Formula	Symmetry	Case	Functional	Remark	Result
HfTiSi₂	#65	-	DFT (PBE)	doubtful: it includes the strain energy of another functional's geometry	formation energy from the elements -0.47 eV/atom
lithium niobate	#12	biaxially strained by +2% in the (001) plane, cell otherwise fixed	DFT (PBE)	-	strain energy 7.267 meV atom⁻¹; avg. in-plane stress (+ = tension) 4.614 GPa
Sn₂Cu₅Te₇	#5	ε_[001] = -1%, uniaxial	DFT (PBEsol)	-	longest Cu–neighbour distance in the first coordination sphere 2.540 angstrom; mean lateral strain ε_lat 0.380 %
γ-VH2	Fm-3m	-	PW91	-	VRH Poisson's ratio 0.279; longitudinal sound velocity vl (polycrystalline) 8.053 km/s; polycrystalline transverse sound velocity 4.461 km/s; elastic-constant Debye temperature TD 805.1 K